First-principles data

Calculations on the Mg-Pd-Ag compound MgPd5Ag2 in I4/mmm, tetragonal with DFT-HSE06 yield an enthalpy of formation of -0.36 eV atom⁻¹. Calculations on the hafnium zirconium tungsten selenide HfZrWSe6 in P312, trigonal with rev-vdW-DF2 yield an enthalpy of formation of -0.94 eV atom⁻¹. Calculations on CCdCsFO3 in P-6m2, hexagonal with DFT-PBEsol yield an enthalpy of formation of -1.73 eV atom⁻¹. Calculations on CaFeGeO6Sr in F-43m, cubic with DFT-PBEsol yield an enthalpy of formation of -2.17 eV atom⁻¹. Calculations on CaSSeZn in R3m, rhombohedral with PET-MAD-S 1.6 (machine-learned potential) yield an enthalpy of formation of -1.45 eV atom⁻¹. Calculations on Pb3Cd3S2Se4 in P-3m1 with DFT-r2SCAN yield an enthalpy of formation of -0.66 eV atom⁻¹. Calculations on AlAuGeSe4 in I-4, tetragonal with DFT-r2SCAN yield an enthalpy of formation of -0.48 eV atom⁻¹. Calculations on Mg2GeSiN4 in I-4 with PET-OMAD-S (machine-learned potential) yield an enthalpy of formation of -0.98 eV atom⁻¹. With SCAN+rVV10, we obtain for K2RuI6 in Fm-3m (remark: doubtful: it includes the strain energy of another functional's geometry) an enthalpy of formation of -0.98 eV atom⁻¹. With DFT-PBEsol, we obtain for the cadmium mercury sulfide CdHg2S3 in Cc, monoclinic an enthalpy of formation of -0.32 eV atom⁻¹. With DFT-PBEsol, we obtain for the rubidium indium thallium selenide RbIn2TlSe4 in P-6m2, hexagonal an enthalpy of formation of -0.66 eV atom⁻¹. With DFT-r2SCAN, we obtain for Na2InBiI6 in R3 an enthalpy of formation of -1.03 eV atom⁻¹. Calculations on the Au-Li compound Au5Li4 in I4/mmm, tetragonal with PET-MAD-S 1.6 (machine-learned potential) yield an enthalpy of formation of -0.43 eV atom⁻¹. With DFT-PBEsol, we obtain for the magnesium tin cadmium selenide Mg2SnCdSe4 in C2/m, monoclinic an enthalpy of formation of -0.83 eV atom⁻¹. Calculations on CdGe5Se4Te2 in Pmm2, orthorhombic with DFT (LDA) (remark: doubtful: it includes the strain energy of another functional's geometry) yield an enthalpy of formation of -0.01 eV atom⁻¹. Calculations on VSn4Se10 in P-3m1 with r²SCAN+D3(BJ) yield an enthalpy of formation of -0.49 eV atom⁻¹. With DFT-PBEsol, we obtain for the Ca-Li-Al compound Ca2Li5Al2 in P4/mmm, tetragonal an enthalpy of formation of 0.01 eV atom⁻¹. With DFT-r2SCAN, we obtain for MgHg2Be2Te5 in R3m an enthalpy of formation of -0.38 eV atom⁻¹. Calculations on the Ru-Al compound Ru5Al3 in Cmmm, orthorhombic with DFT-r2SCAN (remark: not the ground state) yield an enthalpy of formation of -0.47 eV atom⁻¹. With DFT-PBEsol, we obtain for Ca3SnGe5P6 in Cm an enthalpy of formation of -0.48 eV atom⁻¹. With DFT (LDA), we obtain for Cd7ZnS6Se2 in P3m1 (remark: doubtful: it includes the strain energy of another functional's geometry) an enthalpy of formation of -0.64 eV atom⁻¹. With DFT-PBEsol, we obtain for Bi2S2Te in I4/mmm an enthalpy of formation of -0.17 eV atom⁻¹. Calculations on the Co-Ir-Al compound Co2Ir3Al4 in Pmmm, orthorhombic with PET-OMat-S (machine-learned potential) yield an enthalpy of formation of -0.32 eV atom⁻¹. With DFT-PBEsol, we obtain for C2N2V3Zr in P-6m2, hexagonal an enthalpy of formation of -0.71 eV atom⁻¹. Calculations on the tantalum chromium aluminum carbide Ta3CrAl2C2 in P3m1, trigonal with PET-OMat-S (machine-learned potential) yield an enthalpy of formation of -0.44 eV atom⁻¹. Calculations on the hafnium titanium gold antimonide Hf2Ti4AuSb in Pm, monoclinic with AM05 (remark: doubtful: it includes the strain energy of another functional's geometry) yield an enthalpy of formation of -0.38 eV atom⁻¹. With DFT-r2SCAN, we obtain for TiGe2O6 in P-31m an enthalpy of formation of -2.30 eV atom⁻¹. Calculations on BaO8Se2Sr in P-3m1, trigonal with DFT-r2SCAN yield an enthalpy of formation of -1.83 eV atom⁻¹. Calculations on C16H8O3 in P212121 with HSE06+D3(BJ) (remark: doubtful: it includes the strain energy of another functional's geometry) yield an enthalpy of formation of -0.07 eV atom⁻¹. With DFT-r2SCAN, we obtain for the indium aluminum antimonide In4AlSb5 in R-3m, rhombohedral an enthalpy of formation of -0.03 eV atom⁻¹. Calculations on B2 AlNi with DFT (LDA) (remark: doubtful: it includes the strain energy of another functional's geometry) yield an enthalpy of formation of -0.70 eV atom⁻¹. In experiments on AlNi (Pm-3m), the formation enthalpy is -120 kJ/mol (B2). With HSE06+D3(BJ), we obtain for C18H14O2Te2 in P-1, triclinic (remark: doubtful: it includes the strain energy of another functional's geometry) an enthalpy of formation of 0.05 eV atom⁻¹.